First-principles data

a-In–Ga–Zn–O with cation ratio In:Ga:Zn = 3:1:2, O atom (bonded to 3 In and 1 Zn; 3.26 Å from the defect) at interstitial H (charge +1; as a hydroxyl; nearest metals Ga at 2.4 Å, In at 2.6 Å, In at 2.6 Å, Zn at 2.7 Å and In at 2.8 Å) | r²SCAN (remark: not checked against measurements; a learned potential made the glass; without the cell's charged background, about 0.2 eV higher per unit of positive charge; with the core hole its sign may differ) | initial-state contribution to the O 1s binding energy shift from the average over O atoms in the defect-free film 0.10 eV | initial-state ΔBE(O 1s) vs. the same atom without the defect 0.25 eV
amorphous InGaZnO4 of low density (4.75 g/cm³), O atom (bonded to 2 In, 1 Ga and 1 Zn; 2.68 Å from the defect) at an O vacancy (charge 0; the missing O was bonded to 1 In, 1 Ga and 2 Zn; nearest metals Zn at 2.1 Å, Ga at 2.2 Å, In at 2.3 Å, Zn at 2.4 Å and Zn at 3.0 Å) | r²SCAN (remark: not checked against measurements; a learned potential made the glass; with the core hole its sign may differ) | initial-state contribution to the O 1s binding energy shift from the average over O atoms in the defect-free film -0.04 eV | initial-state ΔBE(O 1s) vs. the same atom without the defect 0.21 eV
a-In–Ga–Zn–O with cation ratio In:Ga:Zn = 1:4:1, O atom (bonded to 1 In and 2 Ga; 2.47 Å from the defect) at an O vacancy holding two H (charge 0; as two H on metals; the missing O was bonded to 3 Ga; nearest metals Ga at 1.8 Å, Ga at 2.0 Å, Ga at 2.4 Å, Ga at 2.8 Å and Zn at 3.2 Å) | r²SCAN (remark: not checked against measurements; a learned potential made the glass; with the core hole its sign may differ) | initial-state contribution to the O 1s binding energy shift from the average over O atoms in the defect-free film -0.15 eV | initial-state ΔBE(O 1s) vs. the same atom without the defect 0.04 eV
a-In–Ga–Zn–O with cation ratio In:Ga:Zn = 4:2:3, O atom (neighbours In at 2.06 Å (which has 5 O), In at 2.17 Å (6 O), Zn at 2.17 Å (5 O), In at 2.18 Å (6 O)), defect-free, quenched sample 6 | r²SCAN (remark: not checked against measurements; a learned potential made the glass) | initial-state contribution to the O 1s binding energy shift from the average over O atoms in the defect-free film 0.03 eV